Simulation summary

- aqueous conversion of [ZnI2(H2O)2] (tetrahedral, singlet) to [ZnI2(H2O)3] (trigonal bipyramidal, singlet), balanced with H2O(l): ωB97M-V/SMD//B3LYP-D4 with no outer waters (remark: not checked against measurements) standard Gibbs energy change at 25 °C 7.2 kJ/mol
- aqueous conversion of [Ce(C2H4O7P2)(H2O)4]⁻ (capped trigonal prismatic, doublet, ligand bound by 3 phosphoryl O, protonated at alcohol O) to [Ce(C2H5O7P2)(OH)(H2O)3]⁻ (octahedral, doublet, ligand bound by 2 phosphoryl O, protonated at alcohol O and phosphoryl O), balanced by liquid water; ligand, in any protonation state: 1-hydroxyethane-1,1-diphosphonate: ωB97M-V/SMD//B3LYP-D4 with 12 explicit outer waters and a learned potential's vibrations (remark: not checked against measurements; unsure by about 10 kJ/mol) standard Gibbs energy change at 25 °C 53.0 kJ/mol